formula, case, method, remark, result
"free-standing ZrO2 slab (parent phase: tetragonal P42/nmc, orientation: (001), cation layers: 2)", "Miller indices refer to a 3.6 × 3.6 × 5.2 Å cell, 2 O per 26 Å² cell on each surface replaced by 2 F each", HSE06 on r2SCAN+rVV10 geometries, "not checked against measurements; the film left that phase as it relaxed, and what it became depends on the search; the k-mesh can miss a band edge", ionisation energy (mean of both faces) 8.94 eV; electron affinity (mean of both faces) 3.00 eV; calculated band gap (counting any surface states) 5.94 eV
free-standing slab model of the (100) surface of polar orthorhombic Pmn2_1 HfO2 containing 8 cation layers, "indices in the a, b, c = 3.4, 5.1, 3.8 Å setting, adsorbate-free", HSE06 on r2SCAN+rVV10 geometries, this method missed its lab check; the k-mesh can miss a band edge, "ionisation energy (from the bulk band edge, mean of both faces) 6.41 eV"